{"compound": "tetragonal zirconium silicon selenide (001)/tetragonal molybdenum dioxide (001)", "method": "r²SCAN+rVV10", "work of separation [J/m²]": 1.23, "shortest distance across [Å]": 2.66, "contact potential [eV]": 0.585}